| crystal | space group | method | largest local spin magnetic moment μ_spin [μB] |
|---|---|---|---|
| Cr3Ag4CdO8 | R-3m | PBE+U | 2.990 |